Ta2Mo (1 1 0) surface (space group I4/mmm, tetragonal), 11.3 Å film
functional: LDA
work function φ: 4.5 eV

YLuCu4O8 (space group I-4, tetragonal)
functional: PBEsol+DMFT
largest long-lived d-shell local moment in the paramagnetic state: 0.328 Bohr magnetons
highest instantaneous on-site magnetic moment of the d electrons: 0.863 Bohr magnetons
quasiparticle mass enhancement: 2.108